Calculated properties

tetragonal BaPb4Se5 (I4/m, tetragonal) by r2SCAN+rVV10 -> mass density 7.44 g cm⁻³, energy relative to competing phases 12 meV atom⁻¹, E_coh 3.82 eV/atom
monoclinic Nb2SiTe4 (P2_1/c, monoclinic) by r2SCAN+rVV10 -> mass density 6.65 g cm⁻³, energy relative to competing phases -29 meV atom⁻¹, E_coh 4.62 eV/atom
orthorhombic Hf2MgN3 (Immm, orthorhombic) by r²SCAN -> net spin moment 0.00 Bohr magnetons per atom
rhombohedral RbSb3Si3Sn16 (R3m, rhombohedral) by r²SCAN -> mean atomic volume 34.9 Å³/atom